Simulation summary

[GFN1-xTB (tight binding)] SnSi3 in P-4m2, -1% biaxial strain in the (110) plane: lowest optical phonon at the zone centre (negative if imaginary) = 68.69 cm⁻¹